Q: What does HSE06 hybrid DFT give for Ag2SbOF5 [Imm2] (remark: doubtful: two programs disagree under PBEsol)?
A: The a is 6.703 Å and the c-axis length is 6.834 Å.